Nb2Te2Se [C2/m, #12] was studied in r2SCAN+rVV10, where its density equals 7.50 g/cm³, its energy above competing phases equals 15 meV/atom, its cohesive energy equals 4.96 eV/atom and its states at Fermi level equals 0.31 per eV per atom.
Within r²SCAN, a (30-31) slab of Cu5Ca [P6/mmm, #191] is found to have a work function of 3.7 eV.
Within r²SCAN, a (211) slab of Zr5Ge4 [P4_12_12, #92] is found to have a surface energy of 1.8 J/m².
Within r²SCAN, a (110) slab of LaN2 [C2/c, #15] is found to have a surface energy of 1.0 J/m².
Rb2Al2Sb3 [C2/m] was studied in r2SCAN+rVV10, where its density equals 4.13 g/cm³, its energy above competing phases equals 56 meV/atom, its cohesive energy equals 2.91 eV/atom and its states at Fermi level equals 0.21 per eV per atom.
A neutral V(Zr) center in CoFeZr [Imma, #74] (at the Zr-rich extreme) was studied in r²SCAN, where its defect formation energy equals 1.9 eV.
Be12Ta [I4/mmm, #139] was studied in r²SCAN, where its calculated band gap equals 0.0 eV. Measurements on it find a band gap of 0 eV (metallic, no gap).
A neutral O vacancy in PtSnO4 [I41md] (O-rich) was studied in r²SCAN, where its defect formation energy equals 3.4 eV.
Within DD-r2SCANH with spin-orbit coupling, Cd2GeAs4 [Pnma, #62] is found to have a calculated band gap of 0.7 eV.
LaLuIr4 [F-43m] was studied in r2SCAN, from the Fermi surface, where its mean plasma frequency equals 2.20 eV.
Within r2SCAN+rVV10, a (111) slab of InY2Se [Cmcm, #63] is found to have a work function of 3.5 eV.
Within HSE06, RaSi4O9 [P-6c2, #188] is found to have a calculated least direct gap of 6.21 eV.
Within r²SCAN, the (101) surface of BaMg2F6 [P4/mmm] is found to have an ionization potential of 8.6 eV.
Within the study of a defect in HSE06 (with r2SCAN+rVV10's lattice and size correction), a Rh(Mg) center in Mg4Se3S [R3m, #160] is found to have a defect's donor level by HSE06, below the conduction-band bottom of 2.93 eV, a defect's acceptor level by HSE06, above the valence-band top of 2.70 eV and a defect's deepest level by HSE06, from the nearer band edge of 0.99 eV.
An isolated Cu impurity in Co8MnHf3 [R3m, #160] was studied in r²SCAN, where its heat of solution of Cu equals 0.01 eV, its heat of solution of Cu at saturation equals 0.10 eV, its change of volume by one atom of Cu equals -5.5 Å³ and its excess of the heat at saturation over that from the element equals 0.09 eV.
CsCl-type CuSc was studied in r²SCAN, where its spin polarisation of the current, negative for the minority spin equals 0.00 %, its lowest plasma frequency of any direction equals 5.60 eV, its highest plasma frequency of any direction equals 5.60 eV, its resistivity times mean free path equals 9.3 10⁻¹⁶ Ω m², its resistivity times mean free path, along the best axis equals 9.3 10⁻¹⁶ Ω m² and its resistivity times mean free path, along the worst axis equals 9.3 10⁻¹⁶ Ω m².
Al2CS [R-3m, #166] was studied in r2SCAN+rVV10, where its density equals 2.65 g/cm³, its energy above competing phases equals -27 meV/atom and its cohesive energy equals 5.30 eV/atom.
Sr2PaO4 [Pbam] was studied in r²SCAN, where its shear modulus equals 52 GPa and its Young's modulus equals 133 GPa.
The (210) surface of CuIn5Se4S4 [F-43m] was studied in r²SCAN, where its surface energy equals 0.3 J/m².
Sr2NaIO6 [P2_1/c, #14] was studied in r2SCAN+rVV10, where its volume equals 13 Å³ per atom.
Within r²SCAN, the (0001) surface of Ra5Nb4O15 [P-3m1] is found to have an ionization potential of 4.8 eV.
BBN [Fmm2, #42] was studied in HSE06, where its net moment equals 0.0 μB per atom.
Within r²SCAN, ZnAuPd6 [C2/m, #12] is found to have a volume of 15 Å³ per atom.
Within r²SCAN, the (320) surface of La2Ni2In [Pbam] (no spin) is found to have a surface energy of 1.1 J/m².